{"compound": "a-HfO2 (6.7 OH/nm²)", "system": "reaction Hf(NEtMe)4 → HfC12H32N4(H)* (in which the surface's O-H bond parts, with what it took from the surface in brackets; Hf(NEtMe)4 = tetrakis(ethylmethylamido)hafnium), in-plane cell area 1.19 nm², pressure of the gas 10 Pa", "method": "transition-state theory on optB88-vdW//r2SCAN+rVV10", "remark": "r2SCAN+rVV10 missed its lab check on sticking probabilities; crowded by its periodic images; includes a rearrangement of the surface; one patch of a glass that a learned potential made; the product can fall back, so it assumes a further step that takes 1 s; with estimated vibrations", "log10(r_net / s⁻¹) per site at 150 °C, competing reactions neglected": 4.1, "log10(r_net / s⁻¹) per site at 250 °C, competing reactions neglected": 4.1, "log10(r_net / s⁻¹) per site at 350 °C, competing reactions neglected": 3.8, "log10(r_net / s⁻¹) per site at 450 °C, competing reactions neglected": 1.0}
{"compound": "clean (110) surface of tungsten", "system": "reaction SiH(NMe2)3 → Si(NMe2)3* + H* (SiH(NMe2)3 = tris(dimethylamino)silane) at a full inhibitor layer of aniline (bound by aniline → C6H6N* + ½ H2; 2.7 per nm²), less one molecule per cell,, in-plane cell area 1.48 nm², pressure of the gas 10 Pa", "method": "transition-state theory on optB88-vdW//r2SCAN+rVV10", "remark": "not checked against measurements; with estimated vibrations", "Arrhenius activation energy Ea with the adsorbed state as initial state, T = 250 °C [eV]": 0.63, "decadic logarithm of the rate coefficient in s⁻¹ for reaction out of the adsorbed state at 250 °C": 4.2, "log10(k_rev/s⁻¹) at 250 °C": 9.0, "base-10 logarithm of the reactive sticking coefficient, 250 °C": -3.8}
{"compound": "bare TiN(100)", "system": "reaction Ru(tmm)(CO)3 → Ru(tmm)(CO)2* + CO* (Ru(tmm)(CO)3 = tricarbonyl(trimethylenemethane)ruthenium) at a full inhibitor layer of pinacolborane (bound by HBpin → HBpin*; 2.2 per nm²), less one molecule per cell,, 1.78 nm² cell, gas at 10 Pa", "method": "transition-state theory on optB88-vdW//r2SCAN+rVV10", "remark": "not checked against measurements; an unconfirmed saddle; its electronic state is in doubt; the inhibitors move aside, over an unknown barrier; the product can fall back, so it assumes a further step that takes 1 s; with estimated vibrations", "log10(r_net / s⁻¹) per site at 150 °C, competing reactions neglected": 3.9, "log10(r_net / s⁻¹) per site at 250 °C, competing reactions neglected": 1.2, "log10(r_net / s⁻¹) per site at 350 °C, competing reactions neglected": -1.2}
{"compound": "product state of O-H* + CoCp(CO)2 → O-Co(CO)2* + CpH on a-SiO2 at 4.1 OH nm⁻²", "system": "H2 adsorbed, surface cell area 1.45 nm²", "method": "rev-vdW-DF2//r2SCAN+rVV10", "remark": "not checked against measurements; one patch of a glass that a learned potential made; the precursor's own reaction is doubtful; the slab has a lower form", "E_ads of the molecule (negative = bound) [eV]": -0.03}